First-principles data

When Mg₃Nb₂O₈ [C2/m, No. 12] is calculated with DFT (r2SCAN), the energy separation ΔE to the next valence band is 0.40 eV.